First-principles data

We ran r²SCAN on Mo<sub>2</sub>Fe<sub>3</sub>Si (P4<sub>3</sub>32) and found that its E(lowest collinear) − E(spin spiral) is 0.0 meV per magnetic atom, its spin-spiral rotation angle per unit length is 0 ° per nm, its angle away from parallel or antiparallel alignment for the spiral's nearest rotating spins is 0.00 degrees and its fractional lowering of the spin-twist energy by competing exchange is 15 %. We ran r²SCAN with spin-orbit coupling, self-consistent on tetragonal MnCuAs and found that its magnetic anisotropy constant K (r²SCAN, self-consistent) is -0.44 MJ/m³ and its MAE per magnetic atom (r2SCAN, self-consistent) is -0.125 meV. When Cu<sub>4</sub>SnTe<sub>4</sub> (P2/m) is calculated with r²SCAN+rVV10, the volume is 24.5 Å^3/atom. We ran r²SCAN on HfO2 (Pbcn) and found that its formation energy per atom is -3.77 eV per atom. As measured, HfO2 (monoclinic, P21/c) has a formation enthalpy of -1144.7 kJ/mol, or -3.9547 eV/atom (298 K). When V<sub>3</sub>O<sub>5</sub> (P2<sub>1</sub>/c) is calculated with r²SCAN+U, the calculated density is 4.31 g/cc. Measurements on V3O5 (low-temperature phase, P2/c) find a density of 4.72 g/cm³ (298 K, calculated from X-ray cell). When HfCr2 (Fd-3m) (double counting: fixed, bands: r2scan, kelvin: 600) is calculated with r²SCAN+DMFT at 600 K with a fixed double counting, the magnetic-ion PDOS normalized to the total DOS at the poorer DMFT gap edge (0 when the gap is absent or determined by a wide band) is 0.00 % and the DMFT average long-lived local moment per Cr atom is 0.08 μB. We ran r²SCAN on K<sub>2</sub>Ba<sub>3</sub>Nb<sub>2</sub>Re<sub>2</sub>O<sub>13</sub> (Cmcm) and found that its volume is 13.8 Å^3/atom. When ScTi<sub>3</sub>N<sub>5</sub> (P-1) is calculated with r²SCAN, the formation energy per atom is -1.73 eV per atom. When Mg<sub>2</sub>TaO<sub>4</sub> (Cm) is calculated with r²SCAN, the formation energy per atom is -2.91 eV per atom. We ran r²SCAN+U on AlV<sub>2</sub>O<sub>4</sub> (I4<sub>1</sub>/amd) and found that its theoretical bandgap is 0.18 eV. When YWO<sub>4</sub> (P2<sub>1</sub>/m) is calculated with r²SCAN+U, the volume is 13.6 Å^3/atom. When ScKr2F7 (P4mm) is calculated with r²SCAN, the shear modulus G is 11 GPa and the Young's modulus (Y) is 30 GPa.